Computed values

(101̄1)-oriented Ti₂Pd₂Sn surface (#166), 3.7 Å slab | DFT-HSE06 | workfunction 3.80 eV
(101̄0)-oriented Sc₄PtNi₂Au surface (#166), 3.9 Å slab | DFT-HSE06 | workfunction 3.07 eV
Zr₆B₂CS₃ (#2), point defect C_B×, pure-element reservoirs, 36-atom supercell | DFT-PBEsol | energy of formation -0.57 eV
(010)-oriented Pb₄SnSe₄Te surface (#8), 4.3 Å slab | DFT-HSE06 | IP 4.97 eV
Lu4Zr3TiO14 (R-3m) | DFT-PBEsol | threshold energy for strong absorption (10 per micrometer) 3.537 eV | 589 nm reflectivity 16.57 % | n at 589 nm 2.373 | k at 589 nm 0.000 | n at 193 nm 2.725 | k at 193 nm 1.025
(001)-oriented Ag₂In surface (#63), 4.8 Å slab | r2SCAN+SOC | workfunction 4.34 eV
(110)-oriented Y₅Ag surface (#123), 10.0 Å slab | DFT-HSE06 | computed band-gap energy 0.00 eV
Ti₆Al₂O (#225), point defect Mo_Ti, on 1 of 24 sublattice sites | DFT (LDA) (remark: doubtful: it includes the strain energy of another functional's geometry) | substitutional energy 0.63 eV